Simulation summary

gas-phase dissociation InH2(NHtBu) → InH2 + NHtBu by PBE0-D3(BJ)//ωB97X-D3(BJ) (remark: not checked against measurements) => BDE at 0 K 2.88 eV
gas-phase dissociation SiH2(SiMe3) → SiH(SiMe3) + H by CCSD(T)//ωB97X-D3(BJ) (remark: not checked against measurements) => BDE at 0 K 3.11 eV
splitting of a free NiI2 molecule into neutral NiI and I fragments by CCSD(T)//ωB97X-D3(BJ) (remark: not checked against measurements) => BDE at 0 K 2.38 eV
gas-phase dissociation NiF(dmamp) → Ni(dmamp) + F, dmamp: 1-dimethylamino-2-methyl-2-propoxo by r²SCAN-D4//ωB97X-D3(BJ) (remark: not checked against measurements) => BDE at 0 K 5.52 eV
gas-phase dissociation InHMeCl → InMeCl + H by PBE0-D3(BJ)//ωB97X-D3(BJ) (remark: not checked against measurements) => BDE at 0 K 2.76 eV
gas-phase dissociation AlH(tBu) → Al(tBu) + H by ωB97M-V//ωB97X-D3(BJ) (remark: not checked against measurements) => BDE at 0 K 1.88 eV
gas-phase dissociation Ir(CO)(PMe3) → Ir(CO) + PMe3 by ωB97M-V//ωB97X-D3(BJ) (remark: not checked against measurements) => BDE at 0 K 2.30 eV
gas-phase dissociation V(NEtMe) → V + NEtMe by CCSD(T)//ωB97X-D3(BJ) (remark: not checked against measurements; a ground state's spin is unsure) => BDE at 0 K 2.98 eV
gas-phase dissociation n-C3F7 → C2F5 + CF2, parent molecule: heptafluoropropyl radical by ωB97M-V//ωB97X-D3(BJ) (remark: not checked against measurements) => BDE at 0 K 2.22 eV
gas-phase atomization of SeS to Se + S by B2GP-PLYP-D3(BJ)//ωB97X-D3(BJ) (remark: not checked against measurements) => BDE at 0 K 3.77 eV
the gas-phase dissociation Ir(MeCp)(C4H6) → Ir(MeCp) + 1,3-C4H6, ligand: butadiene by B2GP-PLYP-D3(BJ)//ωB97X-D3(BJ) (remark: not checked against measurements) => BDE at 0 K 5.07 eV
splitting of a free SbCl3(OH2) molecule into neutral SbCl2(OH2) and Cl fragments by B2GP-PLYP-D3(BJ)//ωB97X-D3(BJ) (remark: not checked against measurements) => BDE at 0 K 3.39 eV
splitting of a free PH(NH2) molecule into neutral P(NH2) and H fragments by ωB97M-V//ωB97X-D3(BJ) (remark: not checked against measurements; a structure keeps a stray imaginary mode; a ground state's spin is unsure) => BDE at 0 K 3.28 eV
the gas-phase dissociation 1,4-C6H4(NH2)2 → C6H7N2 (SMILES [NH]c1ccc(N)cc1) + H, parent molecule: 1,4-diaminobenzene by CCSD(T)//ωB97X-D3(BJ) (remark: not checked against measurements) => BDE at 0 K 3.68 eV
gas-phase dissociation Si(OH)(OEt) → Si(OEt) + OH by r²SCAN-D4//ωB97X-D3(BJ) (remark: not checked against measurements) => BDE at 0 K 5.16 eV
the gas-phase dissociation Au(C2H4) → Au + C2H4 by r²SCAN-D4//ωB97X-D3(BJ) (remark: not checked against measurements) => BDE at 0 K 0.81 eV